DFT results

rev-vdW-DF2 gives the conversion of surface-bound CH3OH to surface-bound CH2OH and one H adatom on Ru(10-15) with acac preadsorbed at an areal density of 1.8 nm⁻² (1.69 nm² cell, acac: acetylacetonate) (remark: this method missed its lab check on clean surfaces' barriers; any barrier to entering the layer is left out) an apparent activation barrier, referenced to the gas-phase reactant of -0.63 eV.